Task: estimate the DFT-r2SCAN result for Co2NiPd [P4/nmm].
Answer: total magnetic moment per atom 1.20 Bohr magnetons per atom

Q: What does DFT-HSE06 give for TbMnSb2 [P4/nmm]?
A: The total magnetic moment per atom is 1.63 Bohr magnetons per atom.

Q: What does DFT-PBEsol give for CoTiCl6 [R-3]?
A: The total magnetic moment per atom is 0.38 Bohr magnetons per atom.

Task: estimate the mBEEF result for CaFeSn2 [Cmcm].
Answer: total magnetic moment per atom 0.00 Bohr magnetons per atom

Q: What does DFT-PBEsol give for CoPd2Ni9 [P4/mmm]?
A: The total magnetic moment per atom is 0.67 Bohr magnetons per atom.

Task: estimate the SCAN+rVV10 result for HfMn3Zn8 [P3m1].
Answer: total magnetic moment per atom 0.81 Bohr magnetons per atom

Task: estimate the DFT (LDA) result for TaCo6Ti5 [Cmmm] (remark: doubtful).
Answer: total magnetic moment per atom 0.00 Bohr magnetons per atom

Q: What does DFT-HSE06 give for Ti4MnAu3 [P4/mmm]?
A: The total magnetic moment per atom is 0.21 Bohr magnetons per atom.

Q: What does PBEsol+SOC give for MnNi5Ga4 [P4/mmm] (at p = 5 GPa)?
A: The total magnetic moment per atom is 0.41 Bohr magnetons per atom.

Task: estimate the DFT-HSE06 result for Mg2MnTeO6 [P1] (120° spin-spiral state).
Answer: total magnetic moment per atom 0.00 Bohr magnetons per atom

Task: estimate the DFT-HSE06 result for GdAsO4 [I41/a] (in the unit cell of GdTaO4).
Answer: total magnetic moment per atom 1.17 Bohr magnetons per atom

Task: estimate the DFT (LDA) result for MnFeAu4Ga2 [P4/mmm] (in the unit cell of MnFePt4Ga2).
Answer: total magnetic moment per atom 0.73 Bohr magnetons per atom

Task: estimate the LDA+SOC result for L12 TiCo3.
Answer: total magnetic moment per atom 0.09 Bohr magnetons per atom

Q: What does DFT-PBEsol give for MnGe4Te5 [I4] (remark: not the ground state)?
A: The total magnetic moment per atom is 0.50 Bohr magnetons per atom.

Task: estimate the DFT-r2SCAN result for V3Se4 [P-1] (+2.25% uniaxial strain along [100]) (remark: doubtful).
Answer: total magnetic moment per atom 0.00 Bohr magnetons per atom

Task: estimate the BLYP result for RuCo4Ni3 [Pmm2].
Answer: total magnetic moment per atom 0.88 Bohr magnetons per atom

Q: What does DFT-r2SCAN give for Sb2CrO2S3 [I4/mmm] (spins alternating (001) planes)?
A: The total magnetic moment per atom is 0.00 Bohr magnetons per atom.

Task: estimate the WC result for RbNaMnH6 [F-43m].
Answer: total magnetic moment per atom 0.33 Bohr magnetons per atom

Task: estimate the v2-sregTM result for CoNi2Ga [P4/mmm].
Answer: total magnetic moment per atom 0.52 Bohr magnetons per atom

Q: What does PBEsol+SOC give for RbMnSb [P4/nmm] (remark: not the ground state)?
A: The total magnetic moment per atom is 1.38 Bohr magnetons per atom.

Task: estimate the DFT-PBEsol result for Mn2AlSi [I4/mmm] (ferromagnetic order).
Answer: total magnetic moment per atom 0.98 Bohr magnetons per atom

Q: What does DFT-HSE06 give for HoBi2O4I [P4/mmm]?
A: The total magnetic moment per atom is 0.50 Bohr magnetons per atom.

Task: estimate the DFT-PBEsol result for TiNiCo2 [P4/mmm].
Answer: total magnetic moment per atom 0.41 Bohr magnetons per atom

Q: What does optB86b-vdW+SOC give for UCo2Si2 [Fmmm]?
A: The total magnetic moment per atom is 0.00 Bohr magnetons per atom.